Computed values

According to DFT (r2SCAN), Hf7As4 in C2/m has a ΔE_f of -1.0 eV/atom.

At the r2SCAN+U level, Li4CoMnO6 in C2 shows an avg. Bader vol. (Li) of 2.8 Å³, an avg. Bader vol. (Co) of 6.6 Å³, an avg. Bader vol. (Mn) of 6.5 Å³ and an avg. Bader vol. (O) of 12.2 Å³.

At the r2SCAN+rVV10 shifted to the HSE06 gap level, C12H10Cl2N2S2 in Cc shows a RI (λ = 589 nm, ⊥ ab plane) of 1.84, a n_a(589 nm) of 2.06 and a refractive index for 589 nm light polarised parallel to the b-axis of 2.26.

According to r2SCAN+rVV10, CuMnInSe3 in Cm has an electric field gradient V_zz at Cu of 1.92 ×10²¹ V/m², a η_Q(Cu) of 0.86, a Cu quadrupolar coupling constant C_Q (absolute value) of 10.2 MHz, a highest zero-field quadrupole resonance frequency of the Cu nuclei of 5.69 MHz, an electric field gradient V_zz at Mn of 1.21 ×10²¹ V/m² and a η_Q(Mn) of 0.80.